OFR2 gives In3Al3SeSTe4 [Cm] (remark: doubtful: it includes the strain energy of another functional's geometry) an E$_{mix}$ (ref. In$_3$Al$_3$S$_2$Te$_4$ and In$_3$Al$_3$Se$_2$Te$_4$, both Cm) of 0.366 meV/atom.